Computed values

Crystal	System	Theory	Remark	Singlet–triplet electronic energy gap (E_S − E_T) [eV]
gaseous MnCp(CO)(N2)	name: carbonyl(cyclopentadienyl)(dinitrogen)manganese	ωB97M-V//ωB97X-D3(BJ)	the singlet is spin-contaminated, so the true gap may differ much; a ground state's spin is unsure	0.35